r2SCAN+U predicts that Mg3Mn5O4(BO3)4 (P1) has a ρ of 3.88 g/cm^3 and an energy above the lowest-energy combination of other phases of -7 meV per atom.

r2SCAN meta-GGA gives BaMg₂Ag₃ (Cmcm, no. 63) a formation energy of -0.2 eV per atom.

r2SCAN meta-GGA gives Ca₄AsCl₅ (C2/m, no. 12) a compression modulus of 24 GPa.

r2SCAN meta-GGA gives huanzalaite (magnesium tungsten oxide) an ε_elec from r2SCAN of 4.10.

DFT (PBEsol) predicts that a (10-13) slab of Nb₂Co₃Ge (P6₃/mmc, no. 194) (non-spin-polarized) has a surface energy per unit area of 2.6 J/m².

r2SCAN meta-GGA predicts that Os₂Ge (Pnma, no. 62) has a cell volume per atom of 14 A^3/atom.

HSE06 hybrid DFT gives spinel cadmium indium oxide (Fd-3m, no. 227) a calculated bandgap of 2.6 eV.

r2SCAN meta-GGA gives LiYI₄ (P2/c, no. 13) a net magnetic moment μ of 0.0 μ_B/atom.

DFT (PBEsol) predicts that NdAuIn (P-62m, no. 189) has a ρ of 10.71 g/cm^3, an energy above the lowest-energy combination of other phases of -65 meV per atom and a D(EF) of 0.48 per eV per atom.

r2SCAN meta-GGA predicts that La2CuSi3 (Fmmm) has a shear modulus μ of 69 GPa and an elastic modulus of 166 GPa.

r2SCAN meta-GGA gives Sm₃InS₆ (Cmc2₁, no. 36) (remark: 4f moments left out) a net magnetic moment μ of 0.0 μ_B/atom.

r2SCAN meta-GGA predicts that C16 Zr₂Ni has a compression modulus of 123 GPa. In the lab, it shows a bulk modulus of 119 GPa (CuAl2 type (C16), extrapolated to 0 K).

PBE0 gives Ba16CeHf7O32 (P4/mmm) a calculated bandgap of 5.5 eV.

HSE06 hybrid DFT predicts that Na₂NiF₄ (Pbam, no. 55) (remark: the magnetic order is undecided) has a net magnetic moment μ of 0.0 μ_B/atom.

r2SCAN+rVV10 gives the (121) surface of MgZnSn2As4 (I-4) a surface energy per unit area of 0.8 J/m².

r2SCAN+rVV10 predicts that Ca₂PI (R-3m, no. 166) has a formation energy of -1.6 eV per atom.